DFT results

At the rev-vdW-DF2 level, a parallel bilayer of CdI2-type ZnCl2 on H-MoTe2 midway between AbA BcA and AbA CaB stacking (stacking notation starts at the bottom, capitals mark anions, common in-plane lattice imposed on the layers) (remark: not checked against measurements; sensitive to the choice of valence shells) shows an energy relative to AbA BcA stacking of 15.31 meV per unit cell and an interlayer spacing between the facing atomic planes of 3.475 Å. At the r²SCAN+rVV10 level, a parallel bilayer of PtS2 on H-MoTe2 in AbA CaB stacking (sites lettered from the bottom, anions in capitals, strained to a common lattice) (remark: not checked against measurements) shows an energy relative to AbA BcA stacking of 16.93 meV per unit cell, an interlayer spacing between the facing atomic planes of 3.272 Å, an electrostatic potential step (vacuum above minus below) of -207.2 mV, an interlayer shear mode of rigid layers of 15.0 cm-1, an interlayer breathing mode of rigid layers of 26.2 cm-1 and an electron transfer from the lower layer to the upper of 6.43 ×10¹² cm⁻². According to optB86b-vdW, a parallel bilayer of MgCl2 on H-MoTe2 midway between AbA BcA and AbA CaB stacking (stacking notation starts at the bottom, capitals mark anions, common in-plane lattice imposed on the layers) (remark: not checked against measurements; sensitive to the choice of valence shells) has an energy relative to AbA BcA stacking of 13.08 meV per unit cell and an interlayer spacing between the facing atomic planes of 3.517 Å. At the r²SCAN+rVV10 level, a parallel bilayer of ZrS2 on H-MoTe2 with its upper layer shifted 5/12 of the cell's long diagonal from AbA AbC stacking (sites lettered from the bottom, anions in capitals, strained to a common lattice, AbA BcA is at 1/3) (remark: not checked against measurements; rough, as the gap is nearly or fully closed) shows an energy relative to AbA BcA stacking of 12.12 meV per unit cell, an interlayer spacing between the facing atomic planes of 3.299 Å and an electrostatic potential step (vacuum above minus below) of -272.4 mV.